DFT results

1. MnGaSi (I4/mmm), (001) facet, film 9.2 angstroms in thickness: DFT-LDA density of states within about 0.2 eV of the Fermi level 0.523 states/eV per atom